DFT results

Task: estimate the r2SCAN+rVV10 result for TlCu₂Br₃ (Cmcm).
Answer: density 6.08 g/cm³ and cohesive energy 3.04 eV/atom

Task: estimate the DFT (PBE) result for La₅Sn₄ (P6₃/mcm).
Answer: density 6.64 g/cm³, energy above competing phases 49 meV/atom, cohesive energy 4.50 eV/atom and states at Fermi level 0.98 per eV per atom

Task: estimate the r2SCAN meta-GGA result for TlLaOSe (P-3m1).
Answer: density 7.08 g/cm³, energy above competing phases 11 meV/atom and cohesive energy 5.13 eV/atom

Task: estimate the r2SCAN meta-GGA result for CaLaCoO₄ (P4/nmm) (no spin).
Answer: density 5.89 g/cm³ and cohesive energy 5.86 eV/atom